- monoclinic HfO2, complex of niobium incorporated on the hafnium sublattice and yttrium incorporated on the hafnium sublattice (NbHf–YHf), charge +1, spin 1/2, about C1 symmetry, nucleus: O with 2 Hf at 2.14 to 2.16 Å and 1 Y at 2.37 Å, with the most spin: HSE06 isotropic ¹⁷O HFCC -44.1 MHz, ¹⁷O anisotropic HFCC A_aniso (A∥ = A_iso + 2A_aniso) -119 MHz, e²qQ/h for ¹⁷O -14.3 MHz, quadrupolar asymmetry parameter ηQ 0.29, local spin population from Voronoi analysis 0.802 electrons, integrated s spin density inside the atomic PAW sphere 0.011 electrons
- monoclinic ZrO2 in P21/c, monoclinic, complex of niobium incorporated on the zirconium sublattice and the oxygen self-interstitial (Nb_Zr–O_i), charge 0, spin 1/2, about C1 symmetry, nucleus: O with 3 Zr at 2.04 to 2.18 Å, 2.56 Å from the atom with the most spin: PBEsol on HSE06 geometries (remark: this charge is never the stable one) isotropic ¹⁷O HFCC -5.78 MHz, ¹⁷O anisotropic HFCC A_aniso (A∥ = A_iso + 2A_aniso) -6.44 MHz, e²qQ/h for ¹⁷O -0.68 MHz, local spin population from Voronoi analysis 0.040 electrons
- alpha-Al2O3 in R-3c, Hf on Al's site next to interstitial H, charge +1, spin 1/2, about C1 symmetry, nucleus: O with 3 Al at 1.86 to 1.99 Å, 1 Hf at 2.00 Å and 1 H at 2.10 Å, 2.1 Å from the atom with the most spin, mean of 2 alike: PBEsol on HSE06 geometries (remark: this charge is never the stable one) isotropic ¹⁷O HFCC -5.71 MHz, ¹⁷O anisotropic HFCC A_aniso (A∥ = A_iso + 2A_aniso) -7.87 MHz, local spin population from Voronoi analysis 0.044 electrons